r2SCAN meta-GGA predicts that an O atom (bonded to 1 In and 2 Ga; 2.96 Å from the defect) at an O vacancy holding one H (charge -1; as H on metal; the missing O was bonded to 1 In, 2 Ga and 1 Zn; nearest metals Ga at 1.9 Å, Ga at 2.2 Å, In at 2.3 Å, Ga at 2.9 Å and Zn at 3.0 Å) in low-density a-InGaZnO4 (ρ = 4.75 g/cm³) (remark: such values missed their lab check; a learned potential made the glass; metals trap two of the electrons, and in HSE06 such forms are almost never as stable as charge +1) has a C_Q(¹⁷O) of 5.77 MHz and an electric-field-gradient (EFG) asymmetry η of 0.27. LAK on r2SCAN geometries gives an O atom (bonded to 3 In and 1 Zn at 1.97 to 2.26 Å) in non-crystalline In–Ga–Zn oxide with [In]:[Ga]:[Zn] = 2:1:1 (melt-quench model no. 2, without defects) (remark: such values missed their lab check; a learned potential made the glass) a C_Q(¹⁷O) of -1.38 MHz. r2SCAN meta-GGA gives an O atom (bonded to 2 In, 1 Ga and 1 Zn; 3.01 Å from the defect) at interstitial H (charge -1; as H on metal; nearest metals In at 1.9 Å, In at 2.0 Å, Ga at 2.8 Å, Ga at 3.0 Å and In at 3.3 Å) in non-crystalline In–Ga–Zn oxide with [In]:[Ga]:[Zn] = 2:2:1 (remark: such values missed their lab check; a learned potential made the glass; usually not the lowest form at this charge) a C_Q(¹⁷O) of -1.69 MHz and an electric-field-gradient (EFG) asymmetry η of 0.64. HSE06 on r2SCAN geometries gives an O atom (bonded to 3 In; 2.33 Å from the defect) at interstitial H (charge +1; as a hydroxyl; nearest metals In at 2.4 Å, Ga at 2.7 Å, In at 2.7 Å, In at 2.8 Å and In at 2.9 Å) in amorphous oxide of In and Ga in the atomic ratio 3:1 (remark: such values missed their lab check; a learned potential made the glass) a C_Q(¹⁷O) of 4.88 MHz. LAK on r2SCAN geometries gives an O atom (bonded to 1 In and 3 Zn; 3.24 Å from the defect) at interstitial H (charge +1; as a hydroxyl; nearest metals Zn at 2.5 Å, In at 2.7 Å, Ga at 2.8 Å, Ga at 3.0 Å and In at 3.1 Å) in non-crystalline In–Ga–Zn oxide with [In]:[Ga]:[Zn] = 3:1:2 (remark: such values missed their lab check; a learned potential made the glass; the structure isn't a minimum in HSE06) a C_Q(¹⁷O) of 1.85 MHz. HSE06 on r2SCAN geometries predicts that an O atom (bonded to 3 In and 1 Ga; 3.57 Å from the defect) at an O vacancy holding one H (charge -1; as H on metal; the missing O was bonded to 1 In and 2 Ga; nearest metals Ga at 1.9 Å, Ga at 2.0 Å, In at 2.2 Å, In at 3.1 Å and Ga at 3.2 Å) in amorphous oxide of In and Ga in the atomic ratio 1:1 (remark: such values missed their lab check; a learned potential made the glass; it may ionize in a larger cell; metals trap two of the electrons, and in HSE06 such forms are almost never as stable as charge +1) has a C_Q(¹⁷O) of 2.77 MHz. r2SCAN with semicore states predicts that an O atom (bonded to 1 In and 2 Ga at 1.81 to 2.15 Å) in amorphous In-Ga-Zn oxide (In:Ga:Zn = 1:4:1) (defect-free, quenched sample 1) (remark: such values missed their lab check; a learned potential made the glass) has a C_Q(¹⁷O) of 5.11 MHz. LAK on r2SCAN geometries predicts that an O atom (bonded to 1 In and 3 Zn; 3.30 Å from the defect) at interstitial H (charge +1; as a hydroxyl; nearest metals Zn at 2.4 Å, Ga at 2.5 Å, Zn at 2.7 Å, Zn at 2.7 Å and Zn at 2.7 Å) in amorphous In-Ga-Zn oxide (In:Ga:Zn = 1:1:4) (remark: such values missed their lab check; a learned potential made the glass; includes a lasting rearrangement of the glass) has a C_Q(¹⁷O) of 2.81 MHz.